Calculated properties

rhombohedral calcium titanium tin oxide Ca₂TiSnO₆ (No. 146) by r2SCAN meta-GGA → heat of formation -2.95 eV per atom
trigonal indium gallium aluminum arsenide InGaAlAs₃ (No. 156), Si_Al defect, Si doping level: 25% by DFT (PBE) (remark: doubtful) → total spin magnetic moment of the cell 0.015 Bohr magnetons, maximum spin magnetic moment on a single atom 0.001 Bohr magnetons
ordered Mo₀.₅W₀.₅S₂, nanosheet by r2SCAN meta-GGA → IP 6.01 eV
Zn6SSe5 (P3m1) by DFT (PBE) → calculated widest DOS gap near the Fermi level EF 1.440 eV, calculated E_LUMO − E_HOMO 1.440 eV